{"compound": "(110)-oriented cubic TiCu2Al surface", "space_group": "Fm-3m", "system": "4.2 Å thick film", "method": "r2SCAN", "surface energy [J/m2]": 1.92}
{"compound": "(110)-oriented tetragonal Nb3W2Mo surface", "space_group": "P4mm", "system": "6.8 Å thick film", "method": "r2SCAN", "surface energy [J/m2]": 2.91}
{"compound": "(11-20)-oriented trigonal BaCu2Se2 surface", "space_group": "P-3m1", "system": "6.3 Å thick film", "method": "r2SCAN", "surface energy [J/m2]": 0.30}
{"compound": "(001)-oriented tetragonal Co2Cu2Al surface", "space_group": "I4/mmm", "system": "14.2 Å thick film", "method": "r2SCAN", "remark": "doubtful: it includes the strain energy of another functional's geometry", "surface energy [J/m2]": 1.83}
{"compound": "(110)-oriented tetragonal V3Au2 surface", "space_group": "I4/mmm", "system": "6.5 Å thick film", "method": "TM", "remark": "doubtful: it includes the strain energy of another functional's geometry", "surface energy [J/m2]": 2.20}
{"compound": "(110)-oriented tetragonal Tl4InBr5 surface", "space_group": "I4/m", "system": "7.3 Å thick film", "method": "SCAN+rVV10", "remark": "doubtful: it includes the strain energy of another functional's geometry", "surface energy [J/m2]": 0.19}
{"compound": "(010)-oriented orthorhombic Cr2Pd6Ni surface", "space_group": "Fmmm", "system": "11.1 Å thick film", "method": "PET-OMat-S (machine-learned potential)", "remark": "not the ground state", "surface energy [J/m2]": 1.37}
{"compound": "(110)-oriented Heusler ScNi2Ga surface", "system": "8.4 Å thick film", "method": "PBEsol", "surface energy [J/m2]": 1.54}
{"compound": "(11-20)-oriented trigonal PtSbSe surface", "space_group": "P3m1", "system": "3.9 Å thick film", "method": "PET-OMat-S (machine-learned potential)", "surface energy [J/m2]": 0.41}
{"compound": "(010)-oriented orthorhombic Co5CuAl6 surface", "space_group": "Cmmm", "system": "12.1 Å thick film", "method": "SevenNet-l3i5 (machine-learned potential)", "surface energy [J/m2]": 1.75}
{"compound": "(100)-oriented tetragonal In4AlP3Sb2 surface", "space_group": "I-4m2", "system": "6.4 Å thick film", "method": "r2SCAN+D3(BJ)-ATM", "surface energy [J/m2]": 0.76}
{"compound": "TiCrAlC", "space_group": "P-6m2", "system": "(11-20) surface, 5.8 Å film", "method": "r2SCAN", "surface energy [J/m2]": 2.52}
{"compound": "Ti2NbCN2", "space_group": "I4mm", "system": "(110) surface, 10.7 Å film", "method": "WC", "remark": "doubtful: it includes the strain energy of another functional's geometry", "surface energy [J/m2]": 1.71}
{"compound": "(110)-oriented monoclinic HfO2 surface", "space_group": "P2_1/c", "system": "3.6 Å thick film", "method": "HSE12", "remark": "doubtful: it includes the strain energy of another functional's geometry", "surface energy [J/m2]": 1.24}
{"compound": "(10-11)-oriented trigonal IrCo surface", "space_group": "P-3m1", "system": "6.6 Å thick film", "method": "HSE06", "remark": "doubtful: it includes the strain energy of another functional's geometry", "surface energy [J/m2]": 2.62}
{"compound": "(100)-oriented tetragonal Fe2Al surface", "space_group": "I4/mmm", "system": "7.2 Å thick film", "method": "MEAM (force field)", "surface energy [J/m2]": 2.18}